{"formula": "Be-substituted GaSb (F-43m, Ga-site dopant fraction 6.25%, dopant concentration 1.1×10²¹ cm⁻³)", "case": "without spin-orbit coupling, r2SCAN+rVV10 cell size and shape kept as before doping, periodically spaced neutral dopants", "xc": "TASK on r²SCAN geometries", "remark": "not checked against measurements", "depth of E_F below the valence-band edge for rigid undoped-host bands with the same hole count [eV]": 0.415, "rigid-band density of states at the Fermi level of the undoped host at the same hole concentration [per eV per cm³]": 4.5e+21}